DFT results

[PBEsol on HSE06 geometries] wurtzite AlN (P63mc), Ca on Al's site next to Hf on Al's site, charge +1, spin 1/2, about C1 symmetry, nucleus: Al with 4 N at 1.85 to 1.90 Å, 1.9 Å from the atom with the most spin, the lower in isotropic coupling's size of 2 such: quadrupole coupling eQVzz/h of ²⁷Al = 4.68 MHz, net spin on the atom (in its Voronoi cell) = -0.002 electrons